{"compound": "amorphous InGaZnO4 with a low mass density of 5.53 g cm⁻³", "system": "O atom (bonded to 1 In, 1 Ga and 1 Zn; 3.42 Å from the defect) at an O vacancy (charge 0; the missing O was bonded to 1 Ga and 3 Zn; nearest metals Zn at 1.7 Å, Ga at 1.8 Å, Zn at 2.2 Å, Zn at 3.3 Å and Zn at 3.5 Å)", "method": "DFT (r2SCAN)", "remark": "not checked against measurements; a learned potential made the glass; with the core hole its sign may differ", "initial-state chemical shift of the O 1s binding energy from its mean in the defect-free film [eV]": 0.15, "initial-state contribution to the O 1s binding energy shift, referenced to the same atom with no defect present [eV]": -0.01}
{"compound": "amorphous InGaZnO_x (In/Ga/Zn molar ratio 3/1/1)", "system": "O atom (neighbours Ga at 1.91 Å (which has 4 O), In at 2.16 Å (5 O), In at 2.18 Å (6 O), In at 2.33 Å (6 O); 2.5 Å from the defect) at an O vacancy (charge 0; the missing O was bonded to 3 In and 1 Ga; nearest metals In at 2.1 Å, In at 2.1 Å, Ga at 2.2 Å, In at 2.4 Å and In at 2.6 Å)", "method": "DFT (r2SCAN)", "remark": "not checked against measurements; a learned potential made the glass; it may ionize in a larger cell; with the core hole its sign may differ", "initial-state chemical shift of the O 1s binding energy from its mean in the defect-free film [eV]": 0.62, "initial-state contribution to the O 1s binding energy shift, referenced to the same atom with no defect present [eV]": 0.59}
{"compound": "amorphous InGaZnO_x (In/Ga/Zn molar ratio 4/2/3)", "system": "O atom (bonded to 1 Ga and 2 Zn; to 1 In, 1 Ga and 2 Zn without the defect; 2.74 Å from the defect) at an O vacancy (charge +2; the missing O was bonded to 1 In, 1 Ga and 2 Zn; nearest metals Zn at 2.3 Å, Zn at 2.3 Å, Ga at 2.9 Å, Ga at 3.2 Å and In at 3.7 Å)", "method": "DFT (r2SCAN)", "remark": "not checked against measurements; a learned potential made the glass; includes a lasting rearrangement of the glass; without the cell's charged background, about 0.2 eV higher per unit of positive charge; with the core hole its sign may differ", "initial-state chemical shift of the O 1s binding energy from its mean in the defect-free film [eV]": 0.01, "initial-state contribution to the O 1s binding energy shift, referenced to the same atom with no defect present [eV]": 0.12}
{"compound": "amorphous GaZnO_x (Ga/Zn = 5/1)", "system": "O atom (bonded to 3 Ga; 3.54 Å from the defect) at interstitial H (charge -1; as a hydroxyl; nearest metals Zn at 2.4 Å, Ga at 2.4 Å, Ga at 2.9 Å, Ga at 3.1 Å and Ga at 3.6 Å)", "method": "DFT (r2SCAN)", "remark": "not checked against measurements; a learned potential made the glass; metals trap two of the electrons, and in HSE06 such forms are almost never as stable as charge +1; includes a lasting rearrangement of the glass; without the cell's charged background, about 0.2 eV higher per unit of positive charge; with the core hole its sign may differ", "initial-state chemical shift of the O 1s binding energy from its mean in the defect-free film [eV]": 0.79, "initial-state contribution to the O 1s binding energy shift, referenced to the same atom with no defect present [eV]": 0.14}
{"compound": "amorphous InZnO_x (In/Zn = 1/2)", "system": "O atom (bonded to 3 In and 1 Zn; 3.51 Å from the defect) at interstitial H (charge -1; as a hydroxyl; nearest metals Zn at 2.4 Å, Zn at 2.5 Å, In at 2.6 Å, In at 2.6 Å and In at 2.8 Å)", "method": "DFT (r2SCAN)", "remark": "not checked against measurements; a learned potential made the glass; it may ionize in a larger cell; metals trap two of the electrons, and in HSE06 such forms are almost never as stable as charge +1; includes a lasting rearrangement of the glass; without the cell's charged background, about 0.2 eV higher per unit of positive charge; with the core hole its sign may differ", "initial-state chemical shift of the O 1s binding energy from its mean in the defect-free film [eV]": -0.40, "initial-state contribution to the O 1s binding energy shift, referenced to the same atom with no defect present [eV]": -0.34}
{"compound": "amorphous InGaZnO_x (In/Ga/Zn molar ratio 2/1/1)", "system": "O atom (bonded to 2 In and 2 Ga; 3.49 Å from the defect) at an O vacancy (charge 0; the missing O was bonded to 2 In and 1 Ga; nearest metals In at 1.6 Å, In at 1.8 Å, In at 2.7 Å, Ga at 2.8 Å and Ga at 3.4 Å)", "method": "DFT (r2SCAN)", "remark": "not checked against measurements; a learned potential made the glass; with the core hole its sign may differ", "initial-state chemical shift of the O 1s binding energy from its mean in the defect-free film [eV]": 0.68, "initial-state contribution to the O 1s binding energy shift, referenced to the same atom with no defect present [eV]": -0.07}
{"compound": "amorphous InGaZnO_x (In/Ga/Zn molar ratio 1/3/2)", "system": "O atom (bonded to 1 In and 2 Ga; 3.80 Å from the defect) at interstitial H (charge -1; as H on metal; nearest metals Zn at 1.6 Å, Ga at 2.2 Å, Zn at 2.7 Å, Ga at 2.9 Å and In at 3.0 Å)", "method": "DFT (r2SCAN)", "remark": "not checked against measurements; a learned potential made the glass; usually not the lowest form at this charge; without the cell's charged background, about 0.2 eV higher per unit of positive charge; with the core hole its sign may differ", "initial-state chemical shift of the O 1s binding energy from its mean in the defect-free film [eV]": 0.04, "initial-state contribution to the O 1s binding energy shift, referenced to the same atom with no defect present [eV]": 0.19}
{"compound": "amorphous InZnO_x (In/Zn = 1/1)", "system": "O atom (bonded to 2 In and 1 Zn; to 3 In and 1 Zn without the defect; 3.39 Å from the defect) at an O vacancy (charge 0; the missing O was bonded to 3 In and 1 Zn; nearest metals Zn at 1.8 Å, In at 2.0 Å, In at 2.5 Å, In at 2.7 Å and Zn at 2.8 Å)", "method": "DFT (r2SCAN)", "remark": "not checked against measurements; a learned potential made the glass; with the core hole its sign may differ", "initial-state chemical shift of the O 1s binding energy from its mean in the defect-free film [eV]": -0.49, "initial-state contribution to the O 1s binding energy shift, referenced to the same atom with no defect present [eV]": -0.38}